Simulation summary

## LaLuIr$_4$B$_4$N$_2$ [Cmmm]
PET-MAD-S 1.6 (machine-learned potential) results
elastic Debye temperature: 385.2 K

## ordered Sc$_{0.75}$Al$_{0.25}$N [Cmmm]
r2SCAN meta-GGA results
elastic Debye temperature: 924.1 K